4H-SiC [P63mc], As on C's site, 4H polytype, hexagonal (h) C site, charge +1, no free-carrier scattering, 1e20 defects/cm³ | r2SCAN + T-matrix and Boltzmann transport (remark: this method missed its lab check on dopants that give free carriers; the defect's scattering is probably a little low) | mean defect-induced phonon scattering rate at 2 THz 0.50 ns⁻¹ | mean defect-induced phonon scattering rate at 3 THz 3.6 ns⁻¹ | mean defect-induced phonon scattering rate at 4 THz 23 ns⁻¹ | mean defect-induced phonon scattering rate at 6 THz 330 ns⁻¹ | mean defect-induced phonon scattering rate at 8 THz 95 ns⁻¹ | mean defect-induced phonon scattering rate at 12 THz 84 ns⁻¹